DFT results

We ran LAK on r2SCAN geometries on an O atom (bonded to 1 In and 2 Ga at 1.84 to 2.09 Å) in low-density non-crystalline InGaZnO4 (mass density 5.24 g/cm³) (sample 4, generated by quenching, no defect introduced) (remark: such values missed their lab check; a learned potential made the glass) and found that its ¹⁷O quadrupole coupling C_Q (eQV_zz/h) is 4.77 MHz. We ran r2SCAN meta-GGA on an O atom (bonded to 1 In, 1 Ga and 2 Zn; 3.31 Å from the defect) at interstitial H (charge -1; as H on metal; nearest metals In at 1.8 Å, In at 1.9 Å, Zn at 2.2 Å, Zn at 2.9 Å and Zn at 3.2 Å) in In-Ga-Zn oxide (amorphous, 1:1:2 metal atomic ratio) (remark: such values missed their lab check; a learned potential made the glass; usually not the lowest form at this charge; includes a lasting rearrangement of the glass; the sign means little, as η is near 1) and found that its ¹⁷O quadrupole coupling C_Q (eQV_zz/h) is -2.91 MHz and its ηQ is 0.93. When an O atom (bonded to 3 In and 1 Zn; 3.83 Å from the defect) at interstitial H (charge +1; as a hydroxyl; nearest metals In at 2.5 Å, In at 2.6 Å, In at 2.7 Å, In at 2.7 Å and In at 3.0 Å) in In-Ga-Zn oxide (amorphous, 5:1:3 metal atomic ratio) is calculated with HSE06 on r2SCAN geometries (remark: such values missed their lab check; a learned potential made the glass), the ¹⁷O quadrupole coupling C_Q (eQV_zz/h) is 3.78 MHz. When an O atom (bonded to 2 Ga and 1 Zn; 3.42 Å from the defect) at an O vacancy (charge 0; the missing O was bonded to 1 Ga and 3 Zn; nearest metals Zn at 1.5 Å, Zn at 1.6 Å, Zn at 1.9 Å, Ga at 2.6 Å and Zn at 3.1 Å) in amorphous In-Ga-Zn oxide (In:Ga:Zn = 1:3:6) is calculated with HSE06 on r2SCAN geometries (remark: such values missed their lab check; a learned potential made the glass; includes a lasting rearrangement of the glass), the ¹⁷O quadrupole coupling C_Q (eQV_zz/h) is -4.65 MHz. We ran LAK on r2SCAN geometries on an O atom (bonded to 2 In and 2 Zn; 2.86 Å from the defect) at an O vacancy holding one H (charge -1; as H on metal; the missing O was bonded to 1 In, 1 Ga and 2 Zn; nearest metals In at 1.8 Å, Zn at 2.0 Å, Zn at 2.3 Å, Ga at 2.7 Å and Ga at 3.5 Å) in In-Ga-Zn oxide (amorphous, 2:1:1 metal atomic ratio) (remark: such values missed their lab check; a learned potential made the glass; it may ionize in a larger cell; metals trap two of the electrons, and in HSE06 such forms are almost never as stable as charge +1) and found that its ¹⁷O quadrupole coupling C_Q (eQV_zz/h) is 2.25 MHz. When an O atom (bonded to 2 In and 1 Ga; to 1 In and 2 Ga without the defect; 3.83 Å from the defect) at an O vacancy (charge 0; the missing O was bonded to 1 In and 2 Ga; nearest metals Ga at 1.7 Å, Ga at 1.7 Å, In at 2.5 Å, In at 2.9 Å and Ga at 3.2 Å) in amorphous In-Ga oxide (In:Ga = 1:1) is calculated with HSE06 on r2SCAN geometries (remark: such values missed their lab check; a learned potential made the glass), the ¹⁷O quadrupole coupling C_Q (eQV_zz/h) is 4.64 MHz. We ran r2SCAN with semicore states on an O atom (bonded to 2 In and 1 Ga at 1.78 to 2.18 Å) in amorphous InGaO_x (In/Ga = 3/1) (sample 2, generated by quenching, no defect introduced) (remark: such values missed their lab check; a learned potential made the glass) and found that its ¹⁷O quadrupole coupling C_Q (eQV_zz/h) is 4.64 MHz. When an O atom (bonded to 4 In; 3.60 Å from the defect) at interstitial H (charge -1; as a hydroxyl; nearest metals Zn at 2.6 Å, In at 2.7 Å, In at 2.8 Å, Zn at 2.9 Å and Zn at 2.9 Å) in amorphous InZnO_x (In/Zn = 1/3) is calculated with LAK on r2SCAN geometries (remark: such values missed their lab check; a learned potential made the glass; it may ionize in a larger cell; metals trap two of the electrons, and in HSE06 such forms are almost never as stable as charge +1; the sign means little, as η is near 1), the ¹⁷O quadrupole coupling C_Q (eQV_zz/h) is 2.80 MHz. We ran LAK on r2SCAN geometries on an O atom (bonded to 3 In and 1 Zn; 2.59 Å from the defect) at interstitial H (charge -1; as H on metal; nearest metals In at 2.0 Å, In at 2.0 Å, In at 2.5 Å, In at 3.0 Å and Zn at 3.1 Å) in amorphous In-Ga-Zn oxide (In:Ga:Zn = 10:1:1) (remark: such values missed their lab check; a learned potential made the glass; usually not the lowest form at this charge) and found that its ¹⁷O quadrupole coupling C_Q (eQV_zz/h) is -2.53 MHz. When an O atom (bonded to 4 Ga at 1.92 to 2.28 Å) in amorphous In-Ga oxide (In:Ga = 1:5) (defect-free, quenched sample 2) is calculated with r2SCAN meta-GGA (remark: such values missed their lab check; a learned potential made the glass; the sign means little, as η is near 1), the ¹⁷O quadrupole coupling C_Q (eQV_zz/h) is 1.64 MHz and the ηQ is 0.97. We ran r2SCAN meta-GGA on an O atom (bonded to 3 In; 3.48 Å from the defect) at an O vacancy (charge 0; the missing O was bonded to 3 In and 1 Ga; nearest metals In at 1.7 Å, Ga at 1.7 Å, In at 2.6 Å, In at 2.8 Å and In at 3.5 Å) in In-Ga-Zn oxide (amorphous, 3:1:1 metal atomic ratio) (remark: such values missed their lab check; a learned potential made the glass) and found that its ¹⁷O quadrupole coupling C_Q (eQV_zz/h) is 5.77 MHz and its ηQ is 0.49. When an O atom (of a hydroxyl; neighbours In at 2.11 Å (which has 6 O), In at 2.24 Å (6 O); H at 0.983 Å; 0.98 Å from the defect) at interstitial H (charge -1; as a hydroxyl; nearest metals In at 2.4 Å, In at 2.5 Å, Ga at 2.9 Å, Ga at 2.9 Å and In at 3.1 Å) in In-Ga-Zn oxide (amorphous, 4:2:3 metal atomic ratio) is calculated with r2SCAN meta-GGA (remark: such values missed their lab check; a learned potential made the glass; it may ionize in a larger cell; metals trap two of the electrons, and in HSE06 such forms are almost never as stable as charge +1; includes a lasting rearrangement of the glass), the ¹⁷O quadrupole coupling C_Q (eQV_zz/h) is 6.07 MHz and the ηQ is 0.69. When an O atom (bonded to 3 In; 3.66 Å from the defect) at interstitial H (charge -1; as a hydroxyl; nearest metals Ga at 2.3 Å, In at 2.4 Å, In at 2.6 Å, Zn at 2.7 Å and In at 2.7 Å) in In-Ga-Zn oxide (amorphous, 4:1:1 metal atomic ratio) is calculated with HSE06 on r2SCAN geometries (remark: such values missed their lab check; a learned potential made the glass; metals trap two of the electrons, and in HSE06 such forms are almost never as stable as charge +1), the ¹⁷O quadrupole coupling C_Q (eQV_zz/h) is 5.50 MHz. We ran r2SCAN with semicore states on an O atom (bonded to 3 Ga at 1.89 to 1.92 Å) in amorphous Ga2O3 (defect-free, quenched sample 1) (remark: such values missed their lab check; a learned potential made the glass) and found that its ¹⁷O quadrupole coupling C_Q (eQV_zz/h) is 7.28 MHz. When an O atom (bonded to 2 In and 1 Ga; 2.78 Å from the defect) at interstitial H (charge -1; as H on metal; nearest metals Ga at 1.6 Å, Ga at 2.4 Å, Zn at 2.5 Å, Zn at 3.0 Å and In at 3.5 Å) in In-Ga-Zn oxide (amorphous, 2:2:1 metal atomic ratio) is calculated with r2SCAN meta-GGA (remark: such values missed their lab check; a learned potential made the glass; usually not the lowest form at this charge; includes a lasting rearrangement of the glass), the ¹⁷O quadrupole coupling C_Q (eQV_zz/h) is 5.43 MHz and the ηQ is 0.59. When an O atom (bonded to 4 Zn; 2.49 Å from the defect) at interstitial H (charge -1; as H on metal; nearest metals Zn at 1.6 Å, Zn at 1.9 Å, Zn at 2.4 Å, Zn at 2.4 Å and Zn at 2.9 Å) in amorphous In-Zn oxide (In:Zn = 1:5) is calculated with HSE06 on r2SCAN geometries (remark: such values missed their lab check; a learned potential made the glass; usually not the lowest form at this charge), the ¹⁷O quadrupole coupling C_Q (eQV_zz/h) is 0.98 MHz. When an O atom (bonded to 1 Ga and 2 Zn; 3.34 Å from the defect) at interstitial H (charge -1; as a hydroxyl; nearest metals Zn at 2.4 Å, Zn at 2.4 Å, Ga at 3.1 Å, In at 3.4 Å and Ga at 3.4 Å) in In-Ga-Zn oxide (amorphous, 1:1:4 metal atomic ratio) is calculated with LAK on r2SCAN geometries (remark: such values missed their lab check; a learned potential made the glass; metals trap two of the electrons, and in HSE06 such forms are almost never as stable as charge +1), the ¹⁷O quadrupole coupling C_Q (eQV_zz/h) is 4.67 MHz. We ran HSE06 on r2SCAN geometries on an O atom (bonded to 2 Ga and 2 Zn at 1.86 to 2.06 Å) in amorphous GaZnO_x (Ga/Zn = 1/5) (sample 2, generated by quenching, no defect introduced) (remark: such values missed their lab check; a learned potential made the glass) and found that its ¹⁷O quadrupole coupling C_Q (eQV_zz/h) is -2.09 MHz. We ran HSE06 on r2SCAN geometries on an O atom (bonded to 3 In; 3.38 Å from the defect) at interstitial H (charge +1; as a hydroxyl; nearest metals Ga at 2.4 Å, In at 2.6 Å, In at 2.6 Å, Zn at 2.7 Å and In at 2.8 Å) in In-Ga-Zn oxide (amorphous, 3:1:2 metal atomic ratio) (remark: such values missed their lab check; a learned potential made the glass) and found that its ¹⁷O quadrupole coupling C_Q (eQV_zz/h) is 6.09 MHz. We ran LAK on r2SCAN geometries on an O atom (bonded to 2 Ga and 2 Zn at 1.90 to 2.19 Å) in amorphous GaZnO_x (Ga/Zn = 2/1) (sample 1, generated by quenching, no defect introduced) (remark: such values missed their lab check; a learned potential made the glass) and found that its ¹⁷O quadrupole coupling C_Q (eQV_zz/h) is -3.53 MHz. When an O atom (bonded to 4 In; 3.82 Å from the defect) at an O vacancy (charge 0; the missing O was bonded to 4 In; nearest metals In at 2.0 Å, In at 2.0 Å, In at 2.4 Å, In at 2.7 Å and In at 4.0 Å) in amorphous In2O3 is calculated with r2SCAN meta-GGA (remark: such values missed their lab check; a learned potential made the glass; it may ionize in a larger cell), the ¹⁷O quadrupole coupling C_Q (eQV_zz/h) is -2.36 MHz and the ηQ is 0.56. When an O atom (bonded to 1 In and 3 Zn; 3.65 Å from the defect) at interstitial H (charge -1; as a hydroxyl; nearest metals Zn at 2.3 Å, In at 2.6 Å, In at 2.8 Å, Zn at 2.9 Å and In at 2.9 Å) in In-Ga-Zn oxide (amorphous, 5:1:6 metal atomic ratio) is calculated with r2SCAN meta-GGA (remark: such values missed their lab check; a learned potential made the glass; it may ionize in a larger cell; metals trap two of the electrons, and in HSE06 such forms are almost never as stable as charge +1), the ¹⁷O quadrupole coupling C_Q (eQV_zz/h) is -2.63 MHz and the ηQ is 0.39. When an O atom (bonded to 4 In; 2.86 Å from the defect) at interstitial H (charge -1; as H on metal; nearest metals In at 1.8 Å, Zn at 2.3 Å, Zn at 2.7 Å, Zn at 2.9 Å and Zn at 3.0 Å) in amorphous InZnO_x (In/Zn = 1/1) is calculated with HSE06 on r2SCAN geometries (remark: such values missed their lab check; a learned potential made the glass; usually not the lowest form at this charge; includes a lasting rearrangement of the glass), the ¹⁷O quadrupole coupling C_Q (eQV_zz/h) is 1.40 MHz. When an O atom (bonded to 2 In and 2 Zn; 2.74 Å from the defect) at an O vacancy holding one H (charge +1; as H on metal; the missing O was bonded to 3 In and 1 Zn; nearest metals Zn at 2.1 Å, In at 2.1 Å, In at 2.6 Å, In at 3.1 Å and In at 3.2 Å) in amorphous InZnO_x (In/Zn = 1/2) is calculated with r2SCAN meta-GGA (remark: such values missed their lab check; a learned potential made the glass), the ¹⁷O quadrupole coupling C_Q (eQV_zz/h) is 2.46 MHz and the ηQ is 0.39.